Calculated properties

With r2SCAN+rVV10, calibrated, we obtain for monoclinic SnO(SeO4) (space group C2/c) a δIS(¹¹⁹Sn) of 0.20 mm/s.